Simulation summary

formula & space group & case & method & remark & result \\
\hline
Fr$_{4}$HgAsP & P2$_{1}$/m & - & SCAN+rVV10 & - & computed band gap E$_{g}$ 0.40 eV \\
ordered Ba$_{0.5}$Sr$_{0.5}$S$_{6}$ & C2 & - & MACE-MPA-0 (machine-learned potential) & - & maximum phonon frequency at Γ (simulation cell) 432.8 cm⁻¹; excess enthalpy over a mechanical mixture of C2/c BaS$_{6}$ and C2/c SrS$_{6}$ 1.623 meV/atom \\
Ga7AlN6P2 & Cm & neutral N vacancy (site 2 of 6), 32-atom cell, from the pure elements & r2SCAN+SOC & doubtful: it includes the strain energy of another functional's geometry & defect formation energy 4.37 eV \\
TiNi2Sn & Fm-3m & (110) surface, 8.5 Å film & WC & doubtful & average DOS within approximately ±0.2 eV of the Fermi level 0.871 states/eV per atom \\
SiGe & P4122 & (001) surface, 9.7 Å film, hydrogen-capped & HSE06 & - & E$_{vac}$ − E$_{CBM}$ 3.37 eV \\
Tl$_{2}$ZrBr$_{6}$ & R$\bar{3}$ & - & rVV10 & without LO-TO splitting & highest optical phonon frequency at Γ 214 cm⁻¹ \\
NaAgF$_{2}$ & R$\bar{3}$m & - & HSE06 & - & computed largest spacing between adjacent energy levels near the Fermi level 3.620 eV; computed ε(lowest unoccupied) − ε(highest occupied) 3.620 eV \\
Ir$_{6}$NiGa$_{5}$ & - & (001) slab, ≈13-Å-thick layer, film plane {110} in the underlying cubic frame, outermost Ga exchanged for Cd & HSE06 & - & magnetic moment 0.22 μ_B/atom \\